formula; space group; method; reflectance (450 nm) [%]; reflectance (550 nm) [%]; reflectance (633 nm) [%]; reflectance (650 nm) [%]
LaIr2As2; P4/nmm; DFT-r2SCAN; 43; 46; 48; 47
SrPd2Sb; No. 62; DFT-r2SCAN; 47; 49; 47; 47
SrYPd2In4; No. 38; DFT-r2SCAN; 53; 53; 54; 54
CuPd2Te6; P-31m; r2SCAN+rVV10; 76; 81; 80; 80
CaCu2In; Pnma; DFT-r2SCAN; 59; 66; 66; 66
YZrRh; No. 62; DFT-r2SCAN; 46; 43; 48; 49
LaYPdAu; No. 38; DFT-r2SCAN; 44; 47; 46; 47
Ti3Mn2Ga3; No. 189; DFT-r2SCAN; 50; 53; 58; 59
Hf3Ni2RhAl3; No. 189; DFT-r2SCAN; 54; 57; 55; 54
ThB12; Fm-3m; DFT-r2SCAN; 40; 47; 29; 26
Mg6ZnIn5; No. 10; DFT-r2SCAN; 83; 84; 79; 77
Zn4Ga7Al; P-3m1; DFT-r2SCAN; 86; 82; 78; 78
Pt2AgZn2; No. 127; DFT-r2SCAN; 55; 57; 64; 65
Sc3HfCu4; No. 166; DFT-r2SCAN; 31; 40; 45; 46
ordered Ba0.5Sr0.5ZnGe; No. 164; DFT-r2SCAN; 34; 48; 50; 50
MnGa; No. 141; DFT-r2SCAN; 50; 54; 57; 56